Calculated properties

r²SCAN predicts that the (10-10) Mg$_2$YPd$_4$Al surface (#166) (3.9 Å film) has a calculated E$_{gap}$ of 0.00 eV. MS-B86bl gives the (010) Sc$_2$CoSi$_2$ surface (#12) (7.8 Å film) (remark: doubtful: it includes the strain energy of another functional's geometry) a surface energy σ of 2.03 J/m2. r2SCAN+SOC predicts that a neutral vacancy on the carbon sublattice (V$_{\mathrm{C}}$) (site 2 of 3) in Hf$_6$C$_5$O (#12) (36-atom cell, from the pure elements) (remark: doubtful: it includes the strain energy of another functional's geometry) has a formation energy of 2.29 eV. rVV10 predicts that ZrNbSn$_2$S$_8$ (#6) has a mean density of states in a window of roughly ±0.4 eV centred on E$_F$ of 0.231 states/eV per atom.